DFT results

Q: What does r2SCAN give for substitutional arsenic on the selenium site (As_Se) in AuGaSe2 (gold gallium selenide) (P4_2/m) (1 in 16)?
A: The net spin magnetic moment per cell is 1 Bohr magnetons and the largest atomic spin magnetic moment is 0.309 Bohr magnetons.